Computed values

C4H5N3Te (No. 2) by HSE06+D3(BJ) → computed band gap 3.67 eV
CuWS4 (P2/c), at 6 GPa by HISS+SOC → density of states within about 0.4 eV of the Fermi level 0.355 states/eV per atom